Simulation summary

Task: estimate the HSE06 (relaxed in HSE06) result for oxygen vacancy in amorphous mixed In–Zn oxide, metal ratio In:Zn = 2:1 (168-atom supercell, sample 7, EF at the CBM, referenced to ½O2) (remark: a learned potential made the glass; not checked against measurements).
Answer: lowest defect formation energy over all sites, charge state +2 1.52 eV and lowest defect formation energy over all sites, charge state 0 2.25 eV

Task: estimate the PBEsol on r2SCAN+rVV10 geometries result for Hf substituting for Zr at the 180° domain wall on (010) in ferroelectric orthorhombic (Pca2_1) ZrO2 (tetragonal mode preserved across the wall, polar layers in registry, charge state 0, defect at (0, 0, 0) in the nonpolar parent cell, one defect per 54 Å² of wall, wall motion with O remaining inside its cation tetrahedron) (remark: not checked against measurements).
Answer: activation energy for the domain wall to step through the defect (easier direction) 0.088 eV, energy barrier for the domain wall to step through the defect in the harder direction 0.125 eV, overall migration barrier of the domain wall past the defect in the easier direction 0.140 eV, Ea for domain-wall motion past the defect (overall, hard direction) 0.141 eV and DW migration barrier, defect-free, same wall area 0.098 eV

Q: What does B3LYP-D4/C-PCM with no outer waters give for [Ni(C4H2O4)(H2O)5] (solvent: water) (octahedral, triplet, ligand bound by 1 carboxyl O; ligand, in any protonation state: maleate)?
A: The distance from the Ni center to the coordinated carboxyl oxygen is 2.051 Å, the shortest Ni–O(water) distance is 2.086 Å and the maximum Ni–O distance to coordinated water is 2.106 Å.

Task: estimate the r2SCAN+rVV10 result for a short-circuited capacitor of tetragonal P4mm KNbO3(001) with TiC(001) electrodes (16 cation planes thick, ending in NbO2 below and KO above, rock-salt TiC strained to fit the film, abrupt single-domain model, polarized away from the top interface, planes counted from the interface that the polarization points away from) (remark: not checked against measurements; the electrode is strained by up to 8.1%).
Answer: avg. cation Bader charge, cation plane no. 13 0.83 e, avg. cation Bader charge, cation plane no. 14 2.85 e, avg. cation Bader charge, cation plane no. 15 0.83 e and avg. cation Bader charge, cation plane no. 16 2.61 e

Task: estimate the r2SCAN on r2SCAN+rVV10 geometries result for a Cl atom (bonded to 3 Ir of the surface) of reacted GaCl3 (split into Cl2Ga (on Ir) and Cl (on Ir)) on adsorbate-free Ir(111) (adsorbate coverage of 0.98 per nm²) (remark: other products may be lower).
Answer: ground-state partial charge on Cl from Bader analysis -0.34 e, Bader charge of Cl with the core hole (hole charge included) 0.02 e and adsorbate Bader electron gain in the core-hole state (overstates charge transfer) 0.67

Task: estimate the vdW-DF2 result for Zr(NEtMe)4 adsorbed on bare W(110) (coverage 0.67 per nm², intact).
Answer: min. d(N–W), adsorbate N to surface W 2.42 Å

Task: estimate the r2SCAN + T-matrix and Boltzmann transport result for Si on Ga's site in ZnInGaO4 (R3m) (ordered model, charge +1, no free-carrier scattering, 1e20 defects/cm³, averaged over directions) (remark: this method missed its lab check on dopants that give free carriers; the defect's scattering is probably a little low; the real, disordered material conducts heat much less well).
Answer: LTC at room temperature with the defect modelled solely by changes in interatomic force constants 23.7 W/(m·K)

Task: estimate the HSE06 ΔSCF on r2SCAN+rVV10 geometries result for an O atom (in C2H4O2; bonded to H and C; accepting an H bond from O) of reacted acetic acid (inserted into a surface Ge-Si bond) on Si0.5Ge0.5(100) with OH and H coadsorbed at the Si and Ge sites, respectively, of every dimer, on alternate sides of the row (adsorbate coverage of 0.82 per nm²) (remark: not checked against measurements; one random arrangement of the alloy; other products may be lower).
Answer: O 1s CLS vs. gaseous AcOH (O site bonded to H and C) -2.57 eV